Compound & Space group & Theory & Calculated band gap [eV] & observed \\
\hline
Tl$_2$Ca$_2$PuO$_6$ & C2/m & hybrid DFT (HSE06) & 2.2 & - \\
K3In2As3 & Cmce & hybrid DFT (HSE06) & 1.4 & - \\
Ga$_2$S$_3$ & Imm2 & hybrid DFT (HSE06) & 2.6 & Ga2S3 (Cc): band gap = 3.2 eV \\
Rh$_4$BeSi$_2$ & P4/mmm & DFT (r2SCAN) & 0.0 & - \\